1. gas-phase dissociative ionization e⁻ + GaF3(NCMe) → GaF3⁺ + MeCN + 2 e⁻, NCMe: acetonitrile: PBE0-D3(BJ)//ωB97X-D3(BJ) (remark: not checked against measurements) thermochemical onset at 0 K 14.82 eV
2. oxygen vacancy (V_O) close to the interface between amorphous HfO2 and amorphous InGaZn4O7, 6.7 Å from interface 1 in a-InGaZn4O7, coordinated by 2 Ga and 1 Zn: hybrid DFT (HSE06) (remark: one site in one model; shallow levels aren't counted; a lower structure may be missing) Fermi-level-independent charge state in the band gap of amorphous InGaZn4O7 2 e
3. densified SiO2 glass, one Ar atom, at one cell's limiting aperture, a ring window of 8 Si and 8 O atoms, centered 1.71 Å from the closest atom of the undeformed glass, nearest contact Ar–O 2.52 Å: r²SCAN on r²SCAN+rVV10 geometries (remark: not checked against measurements; the glass is a bond-switching model) gas permeation barrier, taken as the maximum insertion energy along the easiest path through the glass with respect to the free gas 2.28 eV, diffusion energy barrier ΔE_diff (top of the easiest pathway through the glass, with the lowest-energy site as zero) 2.19 eV
4. NH on S's site in free-standing monolayer 2H-MoS2: hybrid DFT (HSE06) (remark: not checked against measurements) formation energy when neutral (from N2 gas, H2 gas and α-S) 0.28 eV